DFT results

r2SCAN+rVV10 gives Y6AuBr10 (space group P-1, no. 2) a Bader volume averaged over Y sites of 16.2 Å³, a Bader volume averaged over Au sites of 39.3 Å³ and a Bader volume averaged over Br sites of 37.9 Å³.
DFT (r2SCAN) predicts that Ca2PuIr2 (space group Immm) has a Bader volume averaged over Ca sites of 14.2 Å³, a Bader volume averaged over Pu sites of 24.8 Å³ and a Bader volume averaged over Ir sites of 31.7 Å³.
DFT (r2SCAN) predicts that Ag4Au4Sb (space group I4/mmm, no. 139) has a Bader volume averaged over Ag sites of 16.5 Å³, a Bader volume averaged over Au sites of 19.4 Å³ and a Bader volume averaged over Sb sites of 20.7 Å³.
DFT (r2SCAN) gives Nb5Te4 (space group I4/m) a Bader volume averaged over Nb sites of 16.5 Å³ and a Bader volume averaged over Te sites of 29.3 Å³.
DFT (r2SCAN) predicts that TlCaF5 (space group C2/c) has a Bader volume averaged over Tl sites of 15.1 Å³, a Bader volume averaged over Ca sites of 12.0 Å³ and a Bader volume averaged over F sites of 17.2 Å³.
DFT (r2SCAN) gives Ba3MgSn3 (space group C2/m, no. 12) a Bader volume averaged over Ba sites of 32.3 Å³, a Bader volume averaged over Mg sites of 10.9 Å³ and a Bader volume averaged over Sn sites of 49.9 Å³.
r2SCAN+rVV10 predicts that KInGa2I4 (space group P2/m) has a Bader volume averaged over K sites of 22.1 Å³, a Bader volume averaged over In sites of 32.3 Å³, a Bader volume averaged over Ga sites of 25.1 Å³ and a Bader volume averaged over I sites of 50.2 Å³.
DFT (r2SCAN) predicts that Ba2PdHfO6 (space group Fm-3m) has a Bader volume averaged over Ba sites of 21.1 Å³, a Bader volume averaged over Pd sites of 10.6 Å³, a Bader volume averaged over Hf sites of 9.7 Å³ and a Bader volume averaged over O sites of 12.3 Å³.
r2SCAN+rVV10 predicts that Ni5RhTe12 (space group C2/m, no. 12) has a Bader volume averaged over Ni sites of 12.3 Å³, a Bader volume averaged over Rh sites of 17.7 Å³ and a Bader volume averaged over Te sites of 29.0 Å³.
r2SCAN+rVV10 predicts that Rb2Au2UTe4 (space group C2/m, no. 12) has a Bader volume averaged over Rb sites of 28.9 Å³, a Bader volume averaged over Au sites of 28.8 Å³, a Bader volume averaged over U sites of 21.9 Å³ and a Bader volume averaged over Te sites of 42.4 Å³.
DFT (r2SCAN) gives AlPaTiO6 (space group P-31c) a Bader volume averaged over Al sites of 3.1 Å³, a Bader volume averaged over Pa sites of 15.6 Å³, a Bader volume averaged over Ti sites of 6.7 Å³ and a Bader volume averaged over O sites of 12.8 Å³.
DFT (r2SCAN) gives Zr3Rh2AuAl3 (space group P-62m, no. 189) a Bader volume averaged over Zr sites of 14.2 Å³, a Bader volume averaged over Rh sites of 26.3 Å³, a Bader volume averaged over Au sites of 30.6 Å³ and a Bader volume averaged over Al sites of 11.0 Å³.
r2SCAN+U gives KCoTeO6 (space group P312, no. 149) a Bader volume averaged over K sites of 20.6 Å³, a Bader volume averaged over Co sites of 6.5 Å³, a Bader volume averaged over Te sites of 8.8 Å³ and a Bader volume averaged over O sites of 15.3 Å³.
DFT (r2SCAN) gives PdCuAu2 (space group P4/mmm, no. 123) a Bader volume averaged over Pd sites of 15.4 Å³, a Bader volume averaged over Cu sites of 11.3 Å³ and a Bader volume averaged over Au sites of 17.6 Å³.
r2SCAN+rVV10 gives CsSmCdSe3 (space group Cmcm) a Bader volume averaged over Cs sites of 38.2 Å³, a Bader volume averaged over Sm sites of 18.6 Å³, a Bader volume averaged over Cd sites of 20.2 Å³ and a Bader volume averaged over Se sites of 38.0 Å³.
DFT (r2SCAN) gives Ra3Ti2O7 (space group I4/mmm, no. 139) a Bader volume averaged over Ra sites of 25.2 Å³, a Bader volume averaged over Ti sites of 7.1 Å³ and a Bader volume averaged over O sites of 13.1 Å³.